Calculated properties

Sn₂PO₄Cl (P1̄)
functional: r2SCAN+rVV10
density: 4.23 g/cm³
energy above competing phases: 7 meV/atom
cohesive energy: 4.78 eV/atom